Simulation summary

According to rev-vdW-DF2 on r2SCAN+rVV10 geometries, one H2 molecule in a-La2Si2O7 (at one cell's bottleneck, in a ring of 3 La, 2 Si and 5 O atoms, centred 1.97 Å from the nearest atom of the undisturbed glass, closest contact H to O 1.99 Å) (remark: not checked against measurements; a learned potential made the glass; bonds of the glass change; the barrier is only a lower bound for its path; a lower path may be missing) has an activation energy of permeability (peak of the lowest-barrier path across the glass, gas-phase reference) of 0.93 eV and an ETS − E_min for diffusion (TS: highest point of the easiest path through the glass, min: lowest-energy site) of 1.14 eV.
At the rev-vdW-DF2 on r2SCAN+rVV10 geometries level, one H2 molecule in amorphous GeSe2 (at one cell's bottleneck, centred 2.29 Å from the nearest atom of the undisturbed glass, closest contact H to Se 2.49 Å) (remark: not checked against measurements; a learned potential made the glass) shows an activation energy of permeability (peak of the lowest-barrier path across the glass, gas-phase reference) of 0.36 eV and an ETS − E_min for diffusion (TS: highest point of the easiest path through the glass, min: lowest-energy site) of 0.49 eV.
At the r2SCAN on r2SCAN+rVV10 geometries level, one NH3 molecule in silicon-rich hydrogenated amorphous silicon nitride (SiN:H) with 13% H (modelled as Si52N56H16) (at one cell's bottleneck, centred 1.74 Å from the nearest atom of the undisturbed glass, closest contact H to N 1.57 Å) (remark: not checked against measurements; the glass is a bond-switching model; for the intact gas, which may also react with the glass; the gas reacts beyond the saddle; a lower path may be missing) shows an activation energy of permeability (peak of the lowest-barrier path across the glass, gas-phase reference) of 4.69 eV and an ETS − E_min for diffusion (TS: highest point of the easiest path through the glass, min: lowest-energy site) of 4.96 eV.
According to r2SCAN+rVV10, one N2 molecule in borosilicate glass with an atomic ratio B:Si = 4:15 (modeled as Si30B8O72) (at one cell's bottleneck, in a ring of 8 Si, 2 B and 10 O atoms, centred 1.86 Å from the nearest atom of the undisturbed glass, closest contact N to O 2.54 Å) (remark: not checked against measurements; the glass is a bond-switching model) has an activation energy of permeability (peak of the lowest-barrier path across the glass, gas-phase reference) of 1.06 eV, an ETS − E_min for diffusion (TS: highest point of the easiest path through the glass, min: lowest-energy site) of 1.38 eV and a zero-point energy correction to the permeation barrier of 0.05 eV.
At the r2SCAN+rVV10 level, one triplet O2 molecule in a-Y2Si2O7 (at one cell's bottleneck, centred 1.76 Å from the nearest atom of the undisturbed glass, closest contact O to O 2.29 Å) (remark: not checked against measurements; a learned potential made the glass; the search can miss sites where the gas takes an electron or reacts; what the saddle joins is unconfirmed; the top is approximate, as no saddle converged) shows an activation energy of permeability (peak of the lowest-barrier path across the glass, gas-phase reference) of 1.94 eV, an ETS − E_min for diffusion (TS: highest point of the easiest path through the glass, min: lowest-energy site) of 1.97 eV and a zero-point energy correction to the permeation barrier of 0.06 eV.